Computed values

compound  space group  case  functional  remark  result
corundum (Al2O3)  -  Fe at the Al position (Fe_Al), charge 0, spin 5/2, about C3 symmetry, nucleus: Al with 6 O at 1.85 to 1.98 Å, 3.47 Å from the atom with the most spin, mean of 3 alike  PBEsol on HSE06 geometries  the sign means little, as η is near 1  e²qQ/h of ²⁷Al 2.14 MHz
wurtzite AlN  P63mc  O on N's site next to a vacancy of Al, charge -1, spin 1/2, about C1 symmetry, nucleus: Al with 4 N at 1.86 to 1.89 Å, 1.86 Å from the atom with the most spin  PBEsol on HSE06 geometries  -  e²qQ/h of ²⁷Al 2.73 MHz; Voronoi spin population of the atom 0.002 electrons